{"formula": "K6Si2O7", "sg": "P21/c", "case": "neutral O vacancy (site 4 of 4), 30-atom cell, from the pure elements", "xc": "MACE-MPA-0+D3(BJ) (machine-learned potential)", "E_form [eV]": 6.20}